Calculated properties

bare (100) face of TiN, reaction Mo(CO)6 → Mo(CO)5* + CO*, lateral cell area: 1.16 nm² / r2SCAN+rVV10 (remark: this method missed its lab check on barriers; a higher saddle may lie on the way; an unconfirmed saddle) / activation barrier relative to the adsorbed state: 0.57 eV / E$_{TS}$ − E(separated reactants): -1.09 eV